1. underdense amorphous InGaZnO4 of density 5.24 g/cm³, In atom (neighbours O at 2.09, 2.10, 2.15, 2.18 and 2.22 Å; nearest metal Zn at 3.21 Å; 3.49 Å from the defect) at an O vacancy holding one H (charge 0; as H on metal; the missing O was bonded to 2 In and 1 Zn; nearest metals In at 1.8 Å, In at 1.9 Å, Zn at 2.2 Å, Zn at 2.5 Å and In at 3.5 Å): HSE06 on r²SCAN geometries (remark: a learned potential made the glass; this form is never the stable one in HSE06) net s spin on the atom (in its PAW sphere) 0.002 electrons, net p spin on the atom (in its PAW sphere) 0.000 electrons, net d spin on the atom (in its PAW sphere) 0.000 electrons
2. amorphous oxide with a metal composition of In:Ga:Zn = 2:1:3, O atom (neighbours Zn at 1.94 Å (which has 4 O), Zn at 1.98 Å (4 O), Zn at 1.98 Å (4 O), Zn at 2.07 Å (4 O); 2.52 Å from the defect) at interstitial H (charge 0; as H on metal; nearest metals Zn at 1.7 Å, Zn at 1.8 Å, Zn at 2.1 Å, Zn at 3.5 Å and Ga at 3.5 Å): DFT-r2SCAN (remark: a learned potential made the glass; the structure isn't a minimum in HSE06; this form is never the stable one in HSE06) net s spin on the atom (in its PAW sphere) 0.002 electrons, net p spin on the atom (in its PAW sphere) 0.119 electrons
3. amorphous oxide of In and Zn in the atomic ratio 1:5, Zn atom (neighbours O at 1.92, 1.93, 1.99 and 2.00 Å; H at 2.12 Å; nearest metal Zn at 2.69 Å; 2.12 Å from the defect) at interstitial H (charge 0; as H on metal; nearest metals Zn at 1.7 Å, Zn at 1.8 Å, Zn at 2.1 Å, Zn at 3.0 Å and Zn at 3.1 Å): HSE06 on r²SCAN geometries (remark: a learned potential made the glass; the structure isn't a minimum in HSE06; this form is never the stable one in HSE06) net s spin on the atom (in its PAW sphere) -0.007 electrons, net p spin on the atom (in its PAW sphere) -0.007 electrons, net d spin on the atom (in its PAW sphere) 0.027 electrons
4. amorphous In-Ga oxide (In:Ga = 1:5), Ga atom (neighbours O at 1.87, 1.88, 1.95 and 1.97 Å; nearest metal Ga at 2.87 Å; 1.78 Å from the defect) at an O vacancy (charge +1; the missing O was bonded to 3 Ga; nearest metals Ga at 1.8 Å, Ga at 1.8 Å, Ga at 2.0 Å, Ga at 3.3 Å and Ga at 3.5 Å): HSE06 on r²SCAN geometries (remark: a learned potential made the glass; this form is never the stable one in HSE06) net s spin on the atom (in its PAW sphere) 0.009 electrons, net p spin on the atom (in its PAW sphere) 0.016 electrons, net d spin on the atom (in its PAW sphere) 0.007 electrons
5. amorphous oxide of Ga and Zn in the atomic ratio 2:1, Zn atom (neighbours O at 1.95, 1.96, 1.97, 2.11 and 2.50 Å; nearest metal Zn at 2.90 Å; 4.11 Å from the defect) at an O vacancy (charge +1; the missing O was bonded to 2 Ga and 2 Zn; nearest metals Ga at 1.8 Å, Zn at 2.1 Å, Ga at 2.4 Å, Zn at 2.5 Å and Ga at 3.4 Å): HSE06 on r²SCAN geometries (remark: a learned potential made the glass; this form is never the stable one in HSE06) net s spin on the atom (in its PAW sphere) 0.003 electrons, net p spin on the atom (in its PAW sphere) 0.003 electrons, net d spin on the atom (in its PAW sphere) 0.001 electrons
6. Ga2O3 in the amorphous state, Ga atom (neighbours O at 1.78, 1.86, 1.87 and 1.89 Å; nearest metal Ga at 3.14 Å; 6.7 Å from the defect) at an O vacancy holding one H (charge 0; as H on metal; the missing O was bonded to 3 Ga; nearest metals Ga at 1.7 Å, Ga at 1.8 Å, Ga at 2.4 Å, Ga at 3.0 Å and Ga at 3.2 Å): HSE06 on r²SCAN geometries (remark: a learned potential made the glass; this form is never the stable one in HSE06) net s spin on the atom (in its PAW sphere) 0.002 electrons, net p spin on the atom (in its PAW sphere) 0.004 electrons, net d spin on the atom (in its PAW sphere) 0.002 electrons
7. amorphous oxide of Ga and Zn in the atomic ratio 1:2, O atom (neighbours Zn at 1.95 Å (which has 4 O), Zn at 1.96 Å (4 O), Zn at 1.97 Å (5 O), Zn at 2.08 Å (5 O); 2.37 Å from the defect) at interstitial H (charge 0; as H on metal; nearest metals Zn at 1.9 Å, Zn at 1.9 Å, Zn at 2.8 Å, Ga at 2.9 Å and Ga at 3.4 Å): LAK on r²SCAN geometries (remark: a learned potential made the glass; the structure isn't a minimum in HSE06; this form is never the stable one in HSE06) net s spin on the atom (in its PAW sphere) 0.007 electrons, net p spin on the atom (in its PAW sphere) 0.169 electrons
8. amorphous oxide of In and Ga in the atomic ratio 1:1, O atom (neighbours Ga at 1.86 Å (which has 3 O), In at 2.20 Å (6 O), In at 2.21 Å (6 O), In at 2.40 Å (6 O); 3.1 Å from the defect) at an O vacancy (charge +1; the missing O was bonded to 1 In and 2 Ga; nearest metals Ga at 1.7 Å, In at 1.9 Å, Ga at 2.6 Å, Ga at 3.3 Å and In at 3.4 Å): LAK on r²SCAN geometries (remark: a learned potential made the glass; this form is never the stable one in HSE06) net s spin on the atom (in its PAW sphere) 0.003 electrons, net p spin on the atom (in its PAW sphere) 0.037 electrons
9. amorphous Ga-Zn oxide (Ga:Zn = 1:1), Zn atom (neighbours O at 1.88, 1.90, 2.05 and 2.23 Å; nearest metal Zn at 3.01 Å; 3.4 Å from the defect) at an O vacancy holding one H (charge 0; as H on metal; the missing O was bonded to 2 Ga and 1 Zn; nearest metals Zn at 1.8 Å, Ga at 1.9 Å, Zn at 2.5 Å, Ga at 2.8 Å and Ga at 3.3 Å): DFT-r2SCAN (remark: a learned potential made the glass; this form is never the stable one in HSE06) net s spin on the atom (in its PAW sphere) 0.002 electrons, net p spin on the atom (in its PAW sphere) 0.001 electrons, net d spin on the atom (in its PAW sphere) 0.002 electrons
10. amorphous oxide of Ga and Zn in the atomic ratio 1:5, Zn atom (neighbours O at 1.93, 2.05, 2.12 and 2.13 Å; H at 1.70 Å; nearest metal Zn at 3.04 Å; 1.7 Å from the defect) at interstitial H (charge 0; as H on metal; nearest metals Zn at 1.7 Å, Zn at 1.7 Å, Ga at 2.9 Å, Zn at 3.0 Å and Zn at 3.1 Å): DFT-r2SCAN (remark: a learned potential made the glass; the structure isn't a minimum in HSE06; this form is never the stable one in HSE06) net s spin on the atom (in its PAW sphere) -0.008 electrons, net p spin on the atom (in its PAW sphere) -0.010 electrons, net d spin on the atom (in its PAW sphere) 0.095 electrons
11. amorphous Ga-Zn oxide (Ga:Zn = 5:1), Ga atom (neighbours O at 1.88, 1.92, 2.00, 2.01 and 2.02 Å; nearest metal Ga at 2.85 Å; 4.24 Å from the defect) at an O vacancy (charge +1; the missing O was bonded to 3 Ga; nearest metals Ga at 1.6 Å, Ga at 2.7 Å, Ga at 2.8 Å, Ga at 3.1 Å and Ga at 3.4 Å): DFT-r2SCAN (remark: a learned potential made the glass; this form is never the stable one in HSE06) net s spin on the atom (in its PAW sphere) 0.004 electrons, net p spin on the atom (in its PAW sphere) 0.003 electrons, net d spin on the atom (in its PAW sphere) 0.001 electrons
12. amorphous oxide with a metal composition of In:Ga:Zn = 2:3:1, O atom (neighbours Ga at 1.96 Å (which has 4 O), Ga at 2.00 Å (5 O), Zn at 2.01 Å (4 O), In at 2.31 Å (6 O); 2.58 Å from the defect) at interstitial H (charge 0; as H on metal; nearest metals Zn at 1.9 Å, Zn at 1.9 Å, In at 2.8 Å, In at 3.0 Å and Ga at 3.2 Å): HSE06 on r²SCAN geometries (remark: a learned potential made the glass; this form is never the stable one in HSE06) net s spin on the atom (in its PAW sphere) 0.004 electrons, net p spin on the atom (in its PAW sphere) 0.073 electrons
13. amorphous oxide with a metal composition of In:Ga:Zn = 10:1:1, In atom (neighbours O at 2.13, 2.14, 2.16, 2.23 and 2.23 Å; nearest metal Zn at 3.09 Å; 2.7 Å from the defect) at an O vacancy (charge +1; the missing O was bonded to 4 In; nearest metals In at 2.2 Å, In at 2.3 Å, In at 2.4 Å and In at 2.7 Å): DFT-r2SCAN (remark: a learned potential made the glass; it may ionize in a larger cell; this form is never the stable one in HSE06) net s spin on the atom (in its PAW sphere) 0.009 electrons, net p spin on the atom (in its PAW sphere) 0.000 electrons, net d spin on the atom (in its PAW sphere) 0.000 electrons
14. amorphous oxide with a metal composition of In:Ga:Zn = 5:1:6, In atom (neighbours O at 2.06, 2.09, 2.22, 2.23 and 2.35 Å; nearest metal Zn at 3.26 Å; 2.27 Å from the defect) at an O vacancy (charge +1; the missing O was bonded to 4 In; nearest metals In at 1.7 Å, In at 2.2 Å, In at 2.3 Å, In at 2.4 Å and Zn at 3.7 Å): DFT-r2SCAN (remark: a learned potential made the glass; it may ionize in a larger cell; this form is never the stable one in HSE06) net s spin on the atom (in its PAW sphere) 0.007 electrons, net p spin on the atom (in its PAW sphere) -0.001 electrons, net d spin on the atom (in its PAW sphere) 0.000 electrons
15. amorphous oxide with a metal composition of In:Ga:Zn = 1:4:1, In atom (neighbours O at 2.01, 2.08, 2.10, 2.10 and 2.24 Å; nearest metal Ga at 3.00 Å; 3.69 Å from the defect) at an O vacancy (charge +1; the missing O was bonded to 2 Ga; nearest metals Ga at 1.9 Å, Ga at 2.4 Å, Zn at 2.7 Å, Ga at 2.9 Å and Zn at 3.0 Å): LAK on r²SCAN geometries (remark: a learned potential made the glass; this form is never the stable one in HSE06) net s spin on the atom (in its PAW sphere) 0.002 electrons, net p spin on the atom (in its PAW sphere) -0.001 electrons, net d spin on the atom (in its PAW sphere) 0.000 electrons
16. amorphous oxide with a metal composition of In:Ga:Zn = 1:3:2, O atom (neighbours Ga at 1.83 Å (which has 3 O), Ga at 1.83 Å (4 O), In at 2.19 Å (5 O); 3.41 Å from the defect) at an O vacancy holding one H (charge 0; as H on metal; the missing O was bonded to 1 In and 2 Ga; nearest metals Ga at 1.6 Å, Ga at 1.9 Å, In at 2.5 Å, Zn at 3.3 Å and In at 3.5 Å): LAK on r²SCAN geometries (remark: a learned potential made the glass; it may ionize in a larger cell; this form is never the stable one in HSE06) net s spin on the atom (in its PAW sphere) 0.005 electrons, net p spin on the atom (in its PAW sphere) 0.053 electrons